crystal; theory; formation energy [eV/atom]
α-BaZrF6; DFT-r2SCAN; -4.2